Calculations on Mn on Ga's site in InGaZnO4 (P2/m) (Ga and Zn ordered in rows, charge -1, spin 5/2, about Cs symmetry, nucleus: Mn with 5 O at 2.06 to 2.27 Å, part of the defect and with the most spin) with HSE (remark: transition-metal guests' couplings missed their lab check; the orbital term is left out, and may be large) yield an isotropic part of the manganese-55 hyperfine interaction of -149 MHz and a ⁵⁵Mn anisotropic hyperfine coupling b (A∥ = a + 2b) of 0.78 MHz.

With LAK on r2SCAN geometries, we obtain for a Ga atom (bonded to 5 O; 3.81 Å from the defect) at interstitial H (charge -1; as a hydroxyl; nearest metals Ga at 2.4 Å, Ga at 2.6 Å, In at 2.7 Å, Ga at 2.9 Å and In at 2.9 Å) in amorphous In-Ga oxide (In:Ga = 1:2) (remark: such values missed their lab check; a learned potential made the glass; metals trap two of the electrons, and in HSE06 such forms are almost never as stable as charge +1; includes a lasting rearrangement of the glass) a NQCC C_Q for Ga-71 of 11.7 MHz.

With r2SCAN+rVV10, we obtain for the reaction Pt(MeCp)Me3 → Pt(MeCp)Me2* + Me* (dissociative adsorption) on clean (110) surface of W (in-plane supercell area 1.13 nm²) (remark: crowded by its periodic images) a R(Pt-C) in the transition-state geometry, bond broken of 2.28 Å and a ν_i(TS), lower bound of 218 cm⁻¹.

Calculations on adsorbed SiH2I2 on the Co/Si-terminated (100) surface of CoSi at a cyclopentadienyl precoverage of 1.9 nm⁻² (slab cell with a surface area of 1.56 nm²) with RPBE//rev-vdW-DF2 (remark: the same calculation in rev-vdW-DF2 missed its lab check on clean surfaces; it may split as it lands) yield an adsorption energy ΔE_ads (exothermic negative) of -1.06 eV.

Calculations on a surface Ti atom (bonded to 5 N, and to N of the adsorbate; level with the adsorbate-free surface's top heavy atom; one of 3 alike) beside the adsorbed product of the step ZrCp(NMe2)3 → Zr(C5H5)(NMe2)2* + NMe2* on bare TiN(100) (coverage 0.86 per nm²) with r2SCAN ΔSCF on r2SCAN+rVV10 geometries (remark: its lab check passed, but had no case like this; the program warned about the relaxation's electronic state; its calibration, in a metal, may not carry over; the product may have lower forms) yield a Ti 2p3/2 core-level binding energy relative to E_F (calibrated against one experimental peak) of 454.84 eV.

With LAK on r2SCAN geometries, we obtain for GaSb (F-43m) with C on 3.12% of the Sb sites (5.5×10²⁰ cm⁻³) (periodic array of neutral dopants, at the undoped r2SCAN+rVV10 lattice, no spin-orbit coupling) (remark: not checked against measurements) a hole Fermi energy E_v − E_F of the undoped host at equal hole density in the rigid-band approximation of 0.255 eV and a rigid-band density of states at the Fermi level of the undoped host at the same hole concentration of 3.4e+21 per eV per cm³.

With PBEsol on r2SCAN geometries, we obtain for In_i in amorphous W4N (seeded in the largest open-volume sites and relaxed, site-averaged) (remark: the same calculation in r2SCAN missed its lab check; a learned potential made the glass; a lower path may be missing; other atoms move most in some hops; single hops understate the barrier to diffusion) a lowest single-hop migration barrier of 2.65 eV.

Calculations on a cluster of 3 Bi atoms on the bare GaN(10-10) surface (unreacted on the surface) with r2SCAN+rVV10 (remark: this method missed its lab check) yield a relative energy of the upright or heaped isomer with respect to the flat-lying isomer of 1.23 eV.